Q: What does PET-OMAD-S (machine-learned potential) give for WMoSi4 in Cmme (remark: without LO-TO splitting)?
A: The highest zone-center phonon frequency is 420 cm⁻¹.

Task: estimate the GGA-PBEsol result for a Hg-on-Ga substitution in GaAl in R-3m (1 out of 25) (remark: doubtful).
Answer: density of states within about 0.4 eV of the Fermi level 0.367 states/eV per atom

Q: What does GGA-PBEsol give for W2Mo5 in C2/m?
A: The density of states within about 0.2 eV of the Fermi level is 0.572 states/eV per atom.

Q: What does GGA-PBE give for Sb substituting for Ge (site 3 of 3) in Ge3Si3N8 in Pm (1 in 6)?
A: The substitution energy is 4.4 eV.

Task: estimate the GGA-PBEsol result for MgCdZn4O6 in P3.
Answer: density 5.474 g/cm³, mean distance to the nearest neighbour 1.983 Å, lattice constant a 5.724 Å, lattice constant c 5.284 Å, mean distance from Mg to its 4 nearest neighbours 1.953 Å and mean distance from Cd to its 4 nearest neighbours 2.190 Å

Q: What does PBE+D3(BJ) give for a two-dimensional structure of Td-tantalum iridium tetratelluride (number of layers: 2)?
A: The work function is 4.3 eV.

Q: What does SevenNet-0 (machine-learned potential) give for GaAlAsSb in P3m1?
A: The formation energy is -0.3 eV per atom.

Task: estimate the GGA-PBE result for Tl4BrCl3 in Pm-3m (remark: doubtful: it includes the strain energy of another functional's geometry).
Answer: energy of mixing from TlBr and TlCl in the Fm-3m structure 5.169 meV/atom

Q: What does LDA give for a two-dimensional structure of InGa2Sb3Te9?
A: The formation energy is -0.1 eV per atom.

Task: estimate the GGA-PBEsol result for a NiCu(001) slab in P4/nmm (21.1 Å thin film).
Answer: net magnetic moment 0.2 μB per atom

Task: estimate the LDA result for NiClI in R3m.
Answer: shear modulus (Hill average) 16.20 GPa, Young's modulus (Hill average) 41.34 GPa, elastic constant C11 86.07 GPa, elastic constant C12 24.44 GPa, elastic constant C13 13.02 GPa and elastic constant C33 34.60 GPa

Task: estimate the PET-OMAD-S (machine-learned potential) result for neutral interstitial B in InC in Fm-3m (supercell of 32 atoms, under indium-rich conditions).
Answer: formation energy -0.5 eV

Task: estimate the GGA-PBEsol result for an α-elemental iron(001) slab (5.6 Å thin film).
Answer: distance between the film's outermost nuclei 4.211 Å

Task: estimate the SevenNet-l3i5 (machine-learned potential) result for a neutral Ir vacancy in IrO2 in P42/mnm (under +0.75% of biaxial strain in the (001) plane, 24-atom cell, O-rich).
Answer: formation energy 0.8 eV

Q: What does LDA give for a NiAg(10-10) slab in R-3m (3.9 Å thin film) (remark: doubtful: it includes the strain energy of another functional's geometry)?
A: The surface energy is 2.0 J/m².

Q: What does GGA-PBE give for Ga4PN2As in Amm2?
A: The calculated band gap is 0.0 eV.

Q: What does LDA give for a Bi-on-Se substitution (next to 3 Mo) in WMoSe2Te2 in P3m1 (1 out of 8)?
A: The calculated widest gap near the Fermi level is 0.429 eV and the calculated gap between filled and empty levels is 0.000 eV.

Q: What does r2SCAN+rVV10 give for a two-dimensional structure of W2S3Se in Pm (1-layer)?
A: The hole mass (harmonic mean over directions) is 0.405 m_e.

Q: What does optB86b-vdW give for a NbWO4(100) slab in I-4m2 (8.0 Å thin film) (remark: doubtful: it includes the strain energy of another functional's geometry)?
A: The surface energy is 1.7 J/m².

Q: What does revPBE give for MgZnRh4O8 in F-43m (remark: doubtful: it includes the strain energy of another functional's geometry)?
A: The energy of mixing from MgRh2O4 and ZnRh2O4 in the Fd-3m structure is -1.715 meV/atom.

Task: estimate the GGA-PBEsol result for CuPt-ordered In2PAs in R3m.
Answer: volume 27 Å³ per atom

Q: What does GGA-PBE give for Ta2VC3 in I4/mmm (remark: doubtful: it includes the strain energy of another functional's geometry)?
A: The formation energy is -0.6 eV per atom.

Q: What does r²SCAN give for a neutral Sc-site vacancy (site 3 of 3) in MgSc7 in P-6m2 (supercell of 24 atoms)?
A: The mean outward shift of the defect site's first shell of neighbours is 0.047 Å and the largest shift of a host atom is 0.161 Å.

Q: What does GGA-PBE give for a rutile titania(001) slab in P42/mnm (5.9 Å thin film)?
A: The calculated smallest direct gap is 2.680 eV.
Experimentally, bulk TiO2 (rutile, P42/mnm) has a smallest direct gap of 3.2 eV.

Q: What does rVV10 give for a neutral W-on-Mo antisite defect (site 3 of 3) in WMo3SeTe7 in P3m1 (supercell of 36 atoms)?
A: The calculated widest gap near the Fermi level is 0.386 eV and the calculated gap between filled and empty levels is 0.386 eV.

Task: estimate the LDA result for a TiTaRu2(110) slab in P4/mmm (8.8 Å thin film) (remark: doubtful: it includes the strain energy of another functional's geometry).
Answer: surface energy 2.8 J/m²

Task: estimate the rev-vdW-DF2 result for a sheet of WMoO6 in Pm (1 layer) (remark: doubtful).
Answer: electron affinity 7.2 eV

Q: What does r²SCAN give for a CoAl5(001) slab in P2/m (19.4 Å thin film) (remark: doubtful: it includes the strain energy of another functional's geometry)?
A: The surface energy is 1.1 J/m².

Q: What does r²SCAN give for HgZnSeTe in P3m1?
A: The formation energy is -0.4 eV per atom.

Q: What does r²SCAN give for a film, in (100) orientation, of manganese monophosphide (~10 Å thick)?
A: The net magnetic moment is 1.1 μB per atom.

Q: What does HSE give for a two-dimensional structure of antimonyl bromide in P4/nmm (1-layer)?
A: The calculated smallest direct gap is 3.687 eV.

Task: estimate the GGA-PBE result for a thortveitite-type scandium pyrosilicate(110) slab (10.3 Å thin film).
Answer: mean distance to the nearest neighbour 1.719 Å, distance between the film's outermost nuclei 9.313 Å and shortest distance between two atoms 1.622 Å